DFT results

According to r2SCAN+rVV10, Li2PrZnSb2 (P3m1) (remark: 4f moments left out) has a total magnetic moment per atom of 0.00 Bohr magnetons per atom.

At the r²SCAN level, uranium molybdenum boride (UMoB4) (Cmmm, #65) (spin-restricted) shows a density ρ of 10.05 g/cc, a cohesive energy (E_coh) of 6.52 eV/atom and a N(E_F) of 0.738 per eV per atom.

According to r²SCAN, Sr7Co2O10 (Imm2) has a density ρ of 5.24 g/cc, a ΔE vs. competing phases of 33 meV/atom, a cohesive energy (E_coh) of 5.20 eV/atom and a N(E_F) of 0.18 per eV per atom.

According to PBE, sodium manganese fluoride (NaMn2F6) (P-31c, #163) has a site magnetic moment (max.) of 3.82 μB, a magnetisation μ_0M of 0.92 T, an unsigned degree of spin polarisation at E_F of 100 % and an energy of the lowest non-ferromagnetic order relative to the ferromagnetic state of 26 meV per magnetic atom.

According to r²SCAN, iron aluminum carbide (Fe6Al2C) (Fm-3m, #225) has a total magnetic moment per atom of 0.00 Bohr magnetons per atom.

At the r2SCAN+rVV10 level, silver scandium titanium telluride (AgScTi2Te6) (P-31m, #162) shows a total magnetic moment per atom of 0.00 Bohr magnetons per atom.

According to r²SCAN, CrB-type ZrAl (Cmcm, #63) has a total magnetic moment per atom of 0.00 Bohr magnetons per atom.

According to r²SCAN, cesium copper mercury telluride (CsCuHgTe2) (I-4m2, #119) has a theoretical band-gap energy of 0.53 eV.

According to r2SCAN+U, Y3Fe2B3O12 (Ia-3d, #230) has a bulk elastic modulus of 216 GPa.

According to r²SCAN, LaO(OH) (P21) has a formation energy of -2.78 eV/atom.

At the the learned potential PET-OMATPES, at its own relaxed structure and not DFT's level, PaCoAsH2 (P-6m2) shows a volume V from ML-potential-only geometry optimization of 11.63 Å³/atom, a formation energy (MLIP relaxation, no DFT) of -0.529 eV/atom and a ΔE_hull from MLFF-only structural relaxation of 45 meV/atom.

According to r²SCAN, yttrium chromium silicide (YCr2Si2) (I4/mmm, #139) has a G of 70.6 GPa and an elastic modulus of 172 GPa.

According to r²SCAN, intermetallic Pd3Zn (Pm-3m, #221) has a formation energy of -0.32 eV/atom.

According to PBE, intermetallic TiFeRh2 (Fm-3m, #225) has a total magnetic moment per atom of 0.97 Bohr magnetons per atom.

At the HSE06 level, yttrium indium fluoride (YInF6) (P-1, #2) shows a theoretical band-gap energy of 6.95 eV.

According to r²SCAN, cesium niobium oxide (CsNb4O6) (P4/mmm, #123) has a mean atomic volume of 13.4 Å³/atom.

According to r2SCAN+U, calcium iron oxide (Ca2Fe3O7) (R3m, #160) has a density ρ of 3.11 g/cc and a ΔE vs. competing phases of 85 meV/atom.

At the r²SCAN level, K2ZnPH (I4mm, #107) shows a total magnetic moment per atom of 0.00 Bohr magnetons per atom.

According to r²SCAN, Li3RuRh (R3m) has a theoretical band-gap energy of 0.00 eV.

According to PBEsol, lanthanum nickel silicide (LaNi9Si4) (I4/mcm, #140) has a total magnetic moment per atom of 0.00 Bohr magnetons per atom.

At the r²SCAN level, lithium gallium silicide (Li6GaSi) (R3m, #160) shows a density ρ of 1.90 g/cc, a ΔE vs. competing phases of 50 meV/atom, a cohesive energy (E_coh) of 2.34 eV/atom and a N(E_F) of 0.25 per eV per atom.

At the r²SCAN level, ytterbium nickel boride (YbNiB4) (Pbam, #55) shows a density ρ of 8.20 g/cc, a ΔE vs. competing phases of 32 meV/atom, a cohesive energy (E_coh) of 5.76 eV/atom and a N(E_F) of 0.42 per eV per atom.

According to HSEsol, Mg3BePo4 (I-42m) has a formation energy of -0.58 eV/atom.

At the r²SCAN level, lithium scandium chloride (LiScCl2) (P63/mmc, #194) shows a density ρ of 2.92 g/cc and a cohesive energy (E_coh) of 3.73 eV/atom.